DFT results

formula, case, method, remark, harmonic wavenumber [cm-1], harmonic wavenumber with D in place of H [cm-1]
amorphous SiO2 with a surface OH density of 4.1 nm⁻², "band of the C-C stretch of CH3 bonded to C (mixed with the C-C stretch of CH2 bonded to C and Si; one mode per cell) at the reacting site before the step O-H* + O-Si(nPr)Cl2* → (O)2Si(nPr)Cl* + HCl (earlier: Si(nPr)Cl3 binds at O-H and loses Cl as HCl), 1.5 nm² cell", r2SCAN+rVV10, "such values missed their lab check in r2SCAN+rVV10; one small patch, and a learned potential made the glass", 1045, 863